Simulation summary

Zn2Ga2Al3 [C2/m]; r2SCAN; 3p orbital population per Al atom (occupied states): 2.3; E_F-referenced center of mass of the occupied Al 3p partial DOS: -4.70 eV
PdPt₃B₂ [Pm, #6]; r2SCAN; 4d orbital population per Pd atom (occupied states): 9.2; E_F-referenced center of mass of the occupied Pd 4d partial DOS: -3.12 eV; 5d orbital population per Pt atom (occupied states): 8.9; E_F-referenced center of mass of the occupied Pt 5d partial DOS: -3.61 eV; 2p orbital population per B atom (occupied states): 2.5; E_F-referenced center of mass of the occupied B 2p partial DOS: -5.08 eV